{"compound": "Na3Ag4Sb4", "space_group": "Immm", "system": "(110) face", "method": "r2SCAN+rVV10", "surface energy σ [J/m^2]": 0.58}
{"compound": "C16 Zr2Ni", "space_group": "I4/mcm", "system": "(112) surface, no spin", "method": "r²SCAN", "surface energy σ [J/m^2]": 1.95}
{"compound": "chalcopyrite AgInS2", "space_group": "I-42d", "system": "(101) surface", "method": "r2SCAN+rVV10", "surface energy σ [J/m^2]": 0.55}
{"compound": "Sc6Te2S", "space_group": "P21/c", "system": "(011) face", "method": "r²SCAN", "surface energy σ [J/m^2]": 1.08}
{"compound": "Y2Rh3Ga9", "space_group": "Cmcm", "system": "(100) surface", "method": "r²SCAN", "surface energy σ [J/m^2]": 1.40}
{"compound": "YbMg2Bi2", "space_group": "P-3m1", "system": "(11-22) face", "method": "r²SCAN", "surface energy σ [J/m^2]": 0.89}
{"compound": "NaNiB3O7", "space_group": "Cmme", "system": "(001) face, no spin", "method": "r2SCAN+U", "surface energy σ [J/m^2]": 1.66}
{"compound": "Sr4Pd5As3", "space_group": "P-6m2", "system": "(11-28) face", "method": "r²SCAN", "surface energy σ [J/m^2]": 0.92}
{"compound": "Mn4RuAl5", "space_group": "P4/m", "system": "(210) face", "method": "r²SCAN", "surface energy σ [J/m^2]": 1.81}
{"compound": "Al5As3Se3", "space_group": "Pmm2", "system": "(121) surface", "method": "r²SCAN", "surface energy σ [J/m^2]": 0.79}
{"compound": "Pt2Cu3", "space_group": "R-3m", "system": "(01-12) face", "method": "r²SCAN", "surface energy σ [J/m^2]": 1.82}
{"compound": "Mg3ZnSe4", "space_group": "Pmn21", "system": "(230) surface", "method": "r²SCAN", "surface energy σ [J/m^2]": 0.46}
{"compound": "Tm3Rh4Cd", "space_group": "R-3m", "system": "(01-15) surface", "method": "r²SCAN", "surface energy σ [J/m^2]": 1.69}
{"compound": "orthorhombic perovskite BiInO3", "space_group": "Pna21", "system": "(001) face", "method": "r²SCAN", "remark": "may be polar", "surface energy σ [J/m^2]": 0.90}
{"compound": "BiIn3Te2", "space_group": "I4/mmm", "system": "(211) face", "method": "r2SCAN+rVV10", "surface energy σ [J/m^2]": 0.51}
{"compound": "Lu3BO6", "space_group": "Cmc21", "system": "(021) surface", "method": "r²SCAN", "remark": "may be polar", "surface energy σ [J/m^2]": 1.60}